With r2SCAN, we obtain for an O atom (bonded to 3 Ga at 1.84 to 1.93 Å) (the lower in coupling of 2 such) in non-crystalline Ga-Zn oxide of metal composition Ga:Zn = 5:1 (defect-free quenched configuration #3) (remark: such values missed their lab check; a learned potential made the glass) a quadrupole coupling C_Q of ¹⁷O of 5.94 MHz and a field-gradient asymmetry η of 0.18.
Calculations on an O atom (bonded to 2 In and 1 Zn; to 3 In and 1 Zn without the defect; 3.22 Å from the defect) at an O vacancy (charge 0; the missing O was bonded to 2 In and 2 Zn; nearest metals In at 1.5 Å, In at 2.0 Å, Zn at 2.5 Å, Zn at 2.9 Å and Zn at 3.0 Å) in non-crystalline In-Zn oxide of metal composition In:Zn = 1:3 with LAK on r2SCAN geometries (remark: such values missed their lab check; a learned potential made the glass; includes a lasting rearrangement of the glass) yield a quadrupole coupling C_Q of ¹⁷O of 3.27 MHz.